Calculated properties

Task: estimate the DFT-r2SCAN result for the (21-1) surface of FePtSb4 (P21/c).
Answer: surface energy per unit area 0.90 J/m2